Simulation summary

crystal & symmetry & case & theory & computed band gap [eV] \\
\hline
Au$_{9}$CuAg$_{2}$ & #65 & at a pressure of 4 GPa & r²SCAN & 0.00 \\